Computed values

amorphous Ge16Te42Se29S13 | DFT (r2SCAN) (remark: a learned potential made the glass) | zero-frequency dielectric constant 15.7